First-principles data

[DFT-PBE] ScGaPN (I-4m2, no. 119): volume = 15 Å³/atom